Simulation summary

Task: estimate the TM result for germanium at the gallium position in langasite-type Ba3Ga3Si2TaO14 (1 in 6).
Answer: net spin moment of the cell 1 μB and largest spin moment on one atom 0.277 μB

Task: estimate the DFT-PBEsol result for the (110) facet of CoPt3Cu2 (#25) (4.3 Å film).
Answer: density of states within about 0.2 eV of the Fermi level 1.267 states/eV per atom and largest spin moment on one atom 2.007 μB

Task: estimate the DFT-r2SCAN result for the (10-10) facet of Ti2CoGa3 (#194) (13.0 Å film).
Answer: net moment 0.47 μB/atom

Task: estimate the DFT-PBEsol result for the (001) facet of Pt5Pd4 (#71) (11.7 Å film).
Answer: density of states within about 0.2 eV of the Fermi level 1.903 states/eV per atom

Task: estimate the DFT-PBEsol result for tantalum at the zirconium position in SrLa2ZrO6 (#146) (1 in 4).
Answer: computed widest gap near the Fermi level 3.805 eV and computed gap between filled and empty levels 0.259 eV

Q: What does DFT-PBEsol give for the (11-20) facet of LaHfAs2 (#166) (10.0 Å film)?
A: The work function is 3.46 eV.

Q: What does DFT-HSE06 give for the (001) facet of HfSn2GeO8 (#71) (10.0 Å film)?
A: The electron affinity is 5.45 eV.

Q: What does r2SCAN+D3(BJ) give for the (10-10) facet of Sc3ZnGa3Ge2 (#189) (17.6 Å film)?
A: The density of states within about 0.2 eV of the Fermi level is 0.411 states/eV per atom.

Q: What does DFT-HSE06 give for the (110) facet of TiAu3Zn2 (#123) (10.8 Å film)?
A: The work function is 4.49 eV.

Task: estimate the DFT-PBEsol result for Nb2Ru (P-3m1).
Answer: density of states within about 0.2 eV of the Fermi level 0.489 states/eV per atom

Q: What does AM05 give for rhombohedral bismuth (#166) (remark: doubtful)?
A: The density of states within about 0.4 eV of the Fermi level is 0.196 states/eV per atom.

Q: What does optB86b-vdW give for a (001) surface slab of TiPdP (about 11 Å thick (on the ordered crystal's own axes), with Hf for the outermost Ti)?
A: The density of states within about 0.2 eV of the Fermi level is 0.713 states/eV per atom.

Task: estimate the DFT-PBEsol result for In substituting for Cd (site 3 of 3) in Cd3Zn3SSe5 (P3m1) (1 in 9).
Answer: substitution energy 0.88 eV

Q: What does HSE06+D3 give for a two-dimensional structure of InAlS3 (#12) (1 layer)?
A: The electron affinity is 4.83 eV.

Task: estimate the r2SCAN+D3(BJ) result for TiNbO4 (#51).
Answer: net moment 0.16 μB/atom

Q: What does DFT-PBEsol give for the (110) facet of Mn2Fe3Pd3Ni2 (#99) (5.7 Å film) (remark: not the ground state)?
A: The density of states within about 0.2 eV of the Fermi level is 0.747 states/eV per atom and the largest spin moment on one atom is 4.207 μB.

Q: What does WC give for the (110) facet of orthorhombic platinum monogermanide (4.7 Å film) (remark: doubtful: it includes the strain energy of another functional's geometry)?
A: The surface energy is 1.42 J/m2.

Q: What does GAM give for BaCaPt2Ga2 (C2/m)?
A: The density of states within about 0.4 eV of the Fermi level is 0.589 states/eV per atom.

Q: What does DFT-HSE06 give for a neutral gallium-on-aluminum antisite (next to 1 As and 3 P) in GaAl3P3As (#38) (32-atom cell, from the pure elements) (remark: doubtful: it includes the strain energy of another functional's geometry)?
A: The defect formation energy is 0.42 eV.

Q: What does DFT-PBEsol give for Mg3HgO2S2 (#5)?
A: The mean electron mass is 0.22 m_e.

Q: What does DFT-HSE06 give for Ge substituting for Si (8-fold site) in V3Ni4Si4 (Immm) (1 in 12) (remark: doubtful)?
A: The net spin moment of the cell is 15.88 μB.

Task: estimate the PET-OMat-S (machine-learned potential) result for HfCoSi3 (#65) (remark: without LO-TO splitting).
Answer: top optical phonon 517 cm-1

Task: estimate the DFT (LDA) result for aluminum at the germanium position (next to 2 Ge, 7 Si, 3 Ti and 2 Zr) in ZrTi3Ge3Si5 (#3) (1 in 9).
Answer: density of states within about 0.4 eV of the Fermi level 0.406 states/eV per atom

Task: estimate the OFR2 result for gallium at the germanium position (next to 2 C and 2 Ge) in Ge4SiC (#119) (1 in 20) (remark: doubtful: it includes the strain energy of another functional's geometry).
Answer: substitution energy -0.25 eV

Q: What does DFT-r2SCAN give for the (11-20) surface of ZrNiCuAl (P-6m2) (10.3 Å film)?
A: The work function is 4.39 eV.

Task: estimate the PET-OMat-S (machine-learned potential) result for the (100) facet of GdOs2Si2 (#139) (8.3 Å film).
Answer: surface energy 2.91 J/m2

Q: What does DFT (LDA) give for the (100) facet of LaAgO (#129) (6.0 Å film)?
A: The ionization energy is 2.74 eV.

Q: What does DFT (LDA) give for the (10-10) facet of IrRhPd (#164) (9.4 Å film) (remark: doubtful: it includes the strain energy of another functional's geometry)?
A: The surface energy is 3.03 J/m2.

Task: estimate the DFT-r2SCAN result for a neutral aluminum-on-copper antisite (site 2 of 2) in Ag3Cu2Al (#156) (24-atom cell).
Answer: mean outward shift of the defect site's first shell of neighbours 0.014 Å and largest shift of a host atom 0.050 Å

Q: What does DFT-PBEsol give for lithium at the sodium position in NaO3Cl (#198) (1 in 8)?
A: The substitution energy is 0.06 eV.

Q: What does DFT-HSE06 give for the neutral calcium self-interstitial in Ca2CoPt3Si4 (#115) (30-atom cell, from the pure elements) (remark: doubtful: it includes the strain energy of another functional's geometry)?
A: The defect formation energy is 3.23 eV.

Q: What does DFT-r2SCAN give for a (11-20) surface slab of Zr4GeC2As (about 8 Å thick)?
A: The work function is 3.48 eV.